Simulation summary

Bi1 Cd1 Sb1 Zn2 (P3̄m1, No. 164), (0001) plane strained biaxially by -0.5% by r²SCAN → N(E) within ~0.2 eV of E_F 0.287 states/eV per atom, ΔE vs. the undeformed cell 0.480 meV atom⁻¹, average in-plane stress (σ_xx + σ_yy)/2 (tensile > 0) -0.513 GPa
Fe2 In1 Si1 (P4/mmm, No. 123) by r2SCAN-L → N(E) within ~0.2 eV of E_F 0.832 states/eV per atom, mean Fermi velocity ⟨v_F⟩ 2.644 10⁵ m/s, spin polarization near the Fermi level -42.55 %, maximum local spin moment 1.056 Bohr magnetons
Ta2 W7 (P3̄m1, No. 164), keeping the V₂W₇ lattice by BEEF-vdW → N(E) within ~0.2 eV of E_F 0.340 states/eV per atom
Al3 Co2 (P3̄m1, No. 164) by WC → N(E) within ~0.2 eV of E_F 0.778 states/eV per atom
TaCr4Al3 (P4/mmm) by r²SCAN → N(E) within ~0.2 eV of E_F 0.365 states/eV per atom, spin polarization near the Fermi level -56.62 %, maximum local spin moment 2.938 Bohr magnetons, orbital magnetic moment μ_L of the most magnetic species -0.023 Bohr magnetons
Mo1 Nb1 Pt1 S6 (P3m1, No. 156) by rev-vdW-DF2 → N(E) within ~0.2 eV of E_F 0.369 states/eV per atom
hcp copper, +4.5% (0001) biaxial strain, out-of-plane dimension fixed by GGA-PBEsol → N(E) within ~0.2 eV of E_F 0.333 states/eV per atom, mean Fermi velocity ⟨v_F⟩ 9.488 10⁵ m/s, ΔE vs. the undeformed cell 46.71 meV atom⁻¹, average in-plane stress (σ_xx + σ_yy)/2 (tensile > 0) 13.18 GPa
Co2 Hf4 Ni1 Pt1 (Pm, No. 6) by OFR2 → N(E) within ~0.2 eV of E_F 0.709 states/eV per atom